Simulation summary

Within rev-vdW-DF2, the reaction Ru(dmpd)* + O* → Ru(CH3C(CH2)CHC(CH2)CH2)* + OH* on Ru(10-15) (dmpd: 2,4-dimethylpentadienyl) is found to have a C-H distance in the transition state (breaking bond) of 1.58 Å, a H-O distance in the transition state (forming bond) of 1.12 Å, a magnitude of the transition state's imaginary frequency (rigid slab) of 919 cm-1, a net Bader charge on the adsorbate in the transition state of -0.90 e and a zero-point correction to the forward barrier of -0.16 eV.